DFT results

We ran r²SCAN+rVV10 on CdHg$_{4}$SSe$_{4}$ [I$\bar{4}$m2] and found that its volume is 28.2 Å³/atom. We ran PBEsol on RuNi$_{2}$Cu [P$\bar{6}$m2] (-2.25% uniaxial strain along [1-100], other dimensions held) and found that its density of states within about 0.2 eV of the Fermi level is 1.063 states/eV per atom, its mean Fermi velocity is 3.213 10⁵ m/s, its Drude plasma energy (mean over directions) is 6.157 eV, its resistivity times mean free path, ρλ (mean over directions) is 6.234 10⁻¹⁶ Ω m², its energy relative to the unstrained cell is 6.965 meV/atom and its uniaxial stress, positive in tension is -9.040 GPa. When Au$_{2}$ZnSiS$_{4}$ [I$\bar{4}$2m] is calculated with PBEsol, the theoretical band gap is 0.28 eV. We ran r²SCAN on Pt$_{6}$CdAg$_{3}$ [Pm] (+2.25% biaxial strain in the (010) plane) and found that its density of states within about 0.2 eV of the Fermi level is 0.566 states/eV per atom and its mean in-plane stress, positive in tension is 6.708 GPa. We ran PET-OMAD-S (machine-learned potential) on CsRbSn$_{2}$O$_{3}$ [R$\bar{3}$m] (-2.4% biaxial strain in the (10-10) plane, other dimensions held) and found that its energy relative to the unstrained cell is 5.735 meV/atom and its mean in-plane stress, positive in tension is -1.662 GPa. We ran AM05 on Ag$_{2}$BiAsO$_{6}$ [C2] (remark: doubtful: it includes the strain energy of another functional's geometry) and found that its energy of formation is -0.65 eV/atom. We ran MS0 on CsZnAs [C2/m] (at 4 GPa) and found that its theoretical smallest direct gap is 1.126 eV. We ran PBEsol on Ti2Nb3CN4 [P-6m2] and found that its theoretical band gap is 0.00 eV. We ran r²SCAN on MgZn$_{2}$F$_{6}$ [P$\bar{3}$1m] (at 16 GPa) and found that its lowest optical phonon at the zone centre (negative if imaginary) is 21.21 cm⁻¹, its mean electronic relative permittivity is 2.302 and its long-wavelength refractive index (mean over directions) is 1.517. We ran HSE06 on Cu$_{8}$Al [I4/mmm] and found that its density of states within about 0.2 eV of the Fermi level is 0.239 states/eV per atom. We ran PBEsol on Zr$_{2}$B [R$\bar{3}$m] and found that its volume is 16.5 Å³/atom. We ran r²SCAN on VPbO$_{2}$ [R$\bar{3}$m] (-1% uniaxial strain along [11-20]) and found that its theoretical band gap is 0.00 eV. When cubic double perovskite Sr$_{2}$AlNbO$_{6}$ (-1% biaxial strain in the (110) plane) is calculated with r²SCAN, the theoretical smallest direct gap is 3.474 eV. When CuAgCdSiS$_{2}$Te$_{2}$ [C2] is calculated with LDA+U, the volume is 23.5 Å³/atom. We ran vdW-DF3-opt2 on TeS$_{2}$ [R$\bar{3}$m] (-2% biaxial strain in the (0001) plane) and found that its energy relative to the unstrained cell is 6.889 meV/atom and its mean in-plane stress, positive in tension is -2.286 GPa. We ran HSE06 on ScInGa$_{2}$N$_{4}$ [C2/m] and found that its volume is 10.6 Å³/atom.